DFT results

## AlCoTa₄ (101) (P4/mcc), 7.8 Å thin film
r²SCAN+rVV10 results
work function: 4.43 eV

## ordered W₀.₇₅Mo₀.₂₅N (Pmn2₁), neutral Bᵢ defect, 32-atom supercell, elemental reference states
PET-MAD-S 1.6 (machine-learned potential) results
formation energy: 2.41 eV